Calculated properties

Formula	Space group	Case	Method	Surface formation energy [J/m^2]
Ca4Ag2Ga	R-3m, no. 166	(10-11) surface, 8.8 Å film	r2SCAN+rVV10	0.8